Computed values

We ran ωB97X-V on the transition state for gas-phase ligand exchange between RuHF4 and BH3 to give RuH2F3 and BH2F (quartet path, step 2 of 2) and found that its Ru-F bond length (bond that breaks during the reaction) is 2.25 Å, its Mayer bond order of the Ru–F bond broken in the reaction is 0.20, its B-H bond length (bond that breaks during the reaction) is 2.62 Å, its Mayer bond order of the B–H bond broken in the reaction is 0.03, its r(Ru–H) for the bond made in the reaction is 1.68 Å and its MBO of the Ru–H bond that forms in the reaction is 0.79. When the RuF5 + HI → RuF4I + HF TS (protolysis, gas phase) (quartet spin surface) is calculated with ωB97X-D3(BJ), the breaking Ru–F bond length is 1.96 Å, the Mayer bond order (MBO) of the Ru–F bond being broken is 0.59, the breaking H–I bond length is 1.74 Å, the Mayer bond order (MBO) of the H–I bond being broken is 0.69, the Ru-I distance (forming bond) is 2.73 Å and the Mayer bond order of the incipient Ru···I bond is 0.77.